Calculated properties

With DFT (PBEsol), we obtain for orthorhombic La3CeCu2O8 (Amm2, no. 38) (pressurized to 2 GPa) a maximum distance from Ce to its first-shell neighbors of 2.251 Å and a volume change of -1.287 %.